Calculated properties

Crystal & Space group & System & Theory & DOS within ~0.2 eV of EF [states/eV per atom] \\
\hline
HfTiMo2Si4 & Pmm2 & under an applied pressure of 4.5 GPa & DFT (PBEsol) & 0.418 \\
Co4LiGaGe2 & P4/mmm & - & DFT (LDA) & 0.642 \\
La4CoBiSb & Amm2 & - & hybrid DFT (HSE06) & 0.510 \\
Mg2Y3Sn & P-3m1 & +1.2% biaxial strain in the (0001) plane & MGGAC & 0.483 \\